Calculated properties

| formula | case | theory | remark | result |
|---|---|---|---|---|
| SiO2 on Si3N4 | N atom (bonded to 2 Si at 1.66 to 1.70 Å and 1 As at 2.04 Å; bonded to the added As; 1.8 Å into the amorphous Si3N4 from the interface) at a Si dangling bond (backed by two N and one O) with As in place of the Si (charge 0; 0.4 Å into the amorphous Si3N4 from the interface) in a stack | HSE06 ΔSCF | atoms' shifts narrowly missed their lab check; one small model of the interface | EB − ⟨EB⟩ for N 1s (average taken inside the amorphous Si3N4 without the defect) -0.14 eV |
| pristine (010) facet of Pnma NiSi (smallest lattice constant b) | N atom (bonded to 2 C and Hf, and to Si of the surface; one of 2 alike) of intact adsorbed Hf(NEtMe)4, coverage 0.44 per nm² | PBEsol ΔSCF on r2SCAN+rVV10 geometries | not checked against measurements; the thin slab distorts; the surface is metastable, as it has a lower form | core-level N 1s binding-energy shift (relative to N bonded to 2 C and Hf in gaseous Hf(NEtMe)4, after adding the adsorbate-free surface's work function) 1.32 eV |